Computed values

| Compound | Symmetry | System | Functional | Remark | Conduction-band effective mass [m_e] |
|---|---|---|---|---|---|
| monoclinic Al3In3N7Sc | #8 | - | r²SCAN | - | 0.24 |
| monoclinic Ga3In3S2Te4 | #8 | - | revTPSS | - | 0.33 |
| orthorhombic CuFrO | #63 | - | HSE06 | - | 0.79 |
| monoclinic Fr2Te3Zn2 | #12 | - | PBEsol+U | - | 0.36 |
| monoclinic distrontium diphosphate | #12 | - | r²SCAN | - | 0.51 |
| monoclinic Br2CdI2Pb | #12 | sheet, 2 layers | PBEsol+D3(BJ) | - | 0.39 |
| tetragonal CCu2K2Si3 | #107 | - | rVV10 | - | 0.44 |
| trigonal AlGaSSe | #156 | - | r²SCAN | - | 0.56 |
| monoclinic Cs2F4O2Os | #12 | - | vdW-DF-cx | doubtful | 4.26 |
| monoclinic Al2In2SSe3 | #6 | - | mTASK | - | 0.43 |
| InAlBP3 | Pmn21 | - | r2SCAN+SOC | - | 0.37 |
| monoclinic AsGa8N2P3Sb2 | #5 | - | PBEsol | - | 0.07 |
| trigonal AgCl6CsTe | #149 | - | LDA | doubtful | 1.41 |
| monoclinic HgK2Te2 | #12 | - | r²SCAN | - | 0.32 |
| Ti3Pt3Ge2Si | Imm2 | - | r2SCAN+SOC | doubtful | 0.57 |
| monoclinic Bi2Sb4Se3Te6 | #8 | sheet, 2 layers | rVV10 | - | 0.08 |
| MgI2 | R-3m | sheet, 3 layers | rVV10 | - | 0.41 |
| triclinic CuO6Sc3 | #2 | - | PBEsol | - | 1.48 |
| monoclinic S3TeW2 | #10 | sheet, 3 layers | LDA | - | 0.55 |
| tetragonal AgN2Ta | #122 | - | HSE12s | - | 0.45 |
| monoclinic InSSb | #12 | sheet, 2 layers | HSE06+D3 | - | 0.22 |
| triclinic Cs2K4Pd3PtRb2Te8 | #1 | - | SCAN+rVV10 | doubtful | 0.48 |
| ScNbO4 | Cmcm | - | r²SCAN | - | 0.88 |
| tetragonal Br4Cs5H | #139 | - | HISS+SOC | - | 0.53 |